Computed values

SnGe3Si2N8 in C2/m, neutral Ge vacancy (6-fold site), 28-atom cell / HSE06 / calculated energy of the lowest unoccupied state relative to the highest occupied state: 0.062 eV / net spin magnetization integrated over the cell: 4 μB / largest atomic spin magnetic moment: 0.597 μB
monoclinic SnGe7Se7Te in Pm, neutral Ge-site vacancy (V_Ge) (site 3 of 7), 32-atom cell / rVV10 (remark: doubtful: the cells may differ in a second way, such as a distortion that only some of them made, so their differences needn't come from the stated change) / calculated energy of the lowest unoccupied state relative to the highest occupied state: 0.000 eV
tavorite FeLiSO4F in P-1, substitutional vanadium impurity at the S site, 1 in 4 / HSE06 / calculated energy of the lowest unoccupied state relative to the highest occupied state: 0.172 eV / net spin magnetization integrated over the cell: 1 μB / largest atomic spin magnetic moment: 3.975 μB
tetragonal In4PAs2Sb in P-4m2, substitutional Ge impurity at the P site (Ge_P), 1 in 4 / r²SCAN / calculated energy of the lowest unoccupied state relative to the highest occupied state: 0.000 eV
Mg3Cd2Zn3Se8 in Pm, Ga substituting for Zn (site 2 of 3), 1 in 6 / HSE06 / calculated energy of the lowest unoccupied state relative to the highest occupied state: 0.000 eV
rhombohedral yttrium(II) oxide in R-3m, neutral O-site vacancy (V_O), 28-atom cell / HSEsol / calculated energy of the lowest unoccupied state relative to the highest occupied state: 0.029 eV
monoclinic YK2SbSe4 in P2/m, substitutional N impurity at the Se site (N_Se) (next to 1 Sb and 2 Y), 1 in 16 / HLE17 / calculated energy of the lowest unoccupied state relative to the highest occupied state: 0.000 eV
trigonal ordered Sn0.375Ge0.25Si0.375 in P3m1, neutral Si-site vacancy (V_Si) (site 2 of 3), 32-atom cell / HSE06 / calculated energy of the lowest unoccupied state relative to the highest occupied state: 0.000 eV
rhombohedral ordered Hg0.75Zn0.25Te in R3m, substitutional Ga impurity at the Hg site (Ga_Hg) (site 3 of 3), 1 in 12 / SOGGA / calculated energy of the lowest unoccupied state relative to the highest occupied state: 0.000 eV
tetragonal K2RbTeH in P4/mmm, substitutional As impurity at the Te site (As_Te), 1 in 8 / revPBE0 / calculated energy of the lowest unoccupied state relative to the highest occupied state: 2.006 eV / net spin magnetization integrated over the cell: 1 μB / largest atomic spin magnetic moment: 0.328 μB
Ga5As4Sb in I-4m2, neutral Ga vacancy (site 3 of 3), 30-atom cell / HSE06 / calculated energy of the lowest unoccupied state relative to the highest occupied state: 0.000 eV
chalcopyrite AgInSe2 in I-42d, Tl substituting for In, 1 in 8 / WC / calculated energy of the lowest unoccupied state relative to the highest occupied state: 0.132 eV